Computed values

According to PW91, monoclinic GaB₂N₂P in Cm (remark: doubtful) has a hole effective mass (harmonic mean over directions) of 0.495 m₀.
According to HSE06@PBE, SnWO5 in Pmc21 (+2% uniaxial strain along [001]) has a calculated VBM–CBM gap of 3.4 eV.
According to HSE06@PBE, monoclinic Al₃Ga₂InN₆ in Cm (uniaxial strain ∥ [001]: +1%) has a calculated VBM–CBM gap of 3.2 eV.
At the DFT-PBEsol level, rhombohedral NbSc₂SrO₆ in R32 (external pressure of 3 GPa) shows a lattice constant a of 5.600 angstrom, a c lattice constant of 13.49 angstrom, a density of 4.981 g/cc, a mean nearest-neighbour (NN) spacing of 1.996 angstrom, a shortest center-to-vertex distance in the Sc coordination polyhedron of 1.980 angstrom and a largest Sc–ligand distance in the first coordination shell of 2.195 angstrom.